orthorhombic Cu$_{11}$Ga$_3$ (space group Amm2, orthorhombic) / r2SCAN / nearest-neighbour Cu–Cu distance 2.55 Å / NN Cu–Ga separation 2.55 Å
Ti4Au3Zn2 (space group C2/m) / r2SCAN / NN Ti–Zn separation 2.74 Å / NN Au–Zn separation 2.78 Å
orthorhombic RhPdSi$_2$ (space group Pmc2$_1$, orthorhombic) / r2SCAN / NN Rh–Si separation 2.38 Å / NN Pd–Si separation 2.45 Å
tetragonal CaAg$_4$Zn$_8$ (space group I4/mmm, tetragonal) / r2SCAN / nearest-neighbour Zn–Zn distance 2.54 Å / NN Ag–Zn separation 2.64 Å / NN Ca–Zn separation 3.20 Å